First-principles data

According to r²SCAN+rVV10, antipolar orthorhombic (Pbca) ZrO2 with Ca on 6.25% of the cation sites and compensating vacancies on 3.12% of the O sites (clamped to the polar phase's (001) plane at 0% biaxial strain, in its own lowest orientation, one quasi-random Zr30Ca2O62 cell) has a mean Bader charge on Ca atoms of 1.59 e, a mean Bader charge on Zr atoms of 2.68 e and a mean Bader charge on O atoms of -1.35 e.

According to r²SCAN+rVV10, (Ca,W)-codoped HfO<sub>2</sub> in the non-polar Pbcn phase, with Ca on 6.25% and W on 6.25% of cation sites (zero external stress, random alloy modelled by one Hf<sub>28</sub>Ca<sub>2</sub>W<sub>2</sub>O<sub>64</sub> SQS) has a mean Bader charge on Ca atoms of 1.59 e, a mean Bader charge on Hf atoms of 2.73 e, a mean Bader charge on W atoms of 3.17 e and a mean Bader charge on O atoms of -1.34 e.